Crystal & Symmetry & System & Method & Remark & Result \\
\hline
MoTa$_{2}$O$_{8}$ & Cmm2 & under 15 GPa & r²SCAN & - & a-axis lattice constant 3.710 angstrom; b lattice parameter 20.24 angstrom; lattice parameter c 3.816 angstrom; ρ 6.789 g/cm^3; mean nearest-neighbour (NN) spacing 1.854 angstrom; distance from molybdenum to the closest atom in its first coordination shell 1.709 angstrom \\
Ga$_{4}$CdSb$_{4}$S & R3m & +1.6% [11$\bar{2}$0] uniaxial strain & vdW-DF2 & - & E(ε) − E(0) 1.089 meV/atom; uniaxial stress σ (positive in tension) 0.787 GPa \\
CaLaGeSn & Amm2 & - & GGA-PBEsol & - & formation energy per atom -0.7 eV per atom \\
AlRuMnTi & F$\bar{4}$3m & magnetic configuration: parallel & r²SCAN & - & total magnetic moment per atom 0.5 Bohr magnetons per atom \\
SrRb$_{2}$F$_{2}$I$_{2}$ & I4/mmm & using the Rb$_{2}$CaF$_{2}$I$_{2}$ cell parameters & PBEsol+D3(BJ) & - & average electron effective mass 0.33 m₀ \\
Y$_{4}$CuAg$_{3}$Te$_{8}$ & P$\bar{4}$ & - & GGA-PBEsol & doubtful & directionally averaged hole effective mass (harmonic mean) 3.728 m₀ \\
YAuAg & I4mm & - & OFR2 & doubtful: it includes the strain energy of another functional's geometry & formation energy per atom -0.6 eV per atom \\
W$_{4}$S$_{3}$Se$_{5}$ & Pm & -1.6% equibiaxial strain in (001) & HSE06@PBE & - & calculated E$_{gap}$ 1.4 eV \\
AlSe & - & isolated sheet, -2% equibiaxial in-plane strain & GGA-PBEsol & - & VBM depth below vacuum 6.0 eV \\
Ti3NbMn4 & Pmmm & - & r²SCAN+rVV10 & - & N(E) within ~0.4 eV of E$_{F}$ 1.066 states/eV per atom; energy relative to the ordered Fmmm structure 4.559 meV/atom \\
Cs2Sr2STe2 & C2/m & - & GGA-PBEsol & - & calculated lowest direct bandgap 2.495 eV \\
Mn$_{2}$Gd$_{2}$O$_{7}$ & C2/m & -3.6% strain along [100], no Poisson relaxation & r²SCAN & - & calculated E$_{gap}$ 0.0 eV \\